DFT results

Q: What does DFT-PBEsol give for the band of the O-H stretch of weakly hydrogen-bonded OH bonded to Si (the higher in wavenumber of 2 such; 2 modes per cell) at the reacting site before the step O-H* + Ru(EtCp)(dmpd) → O-Ru(EtCp)* + Hdmpd (dmpd = 2,4-dimethylpentadienyl) on hydroxylated (101) face of α-cristobalite SiO₂ with 4.9 OH nm⁻² present as single silanols (1.6 nm² cell) (remark: not checked against measurements; rough, from few k-points)?
A: The in-plane infrared intensity Ix + Iy per cell is 790 km/mol.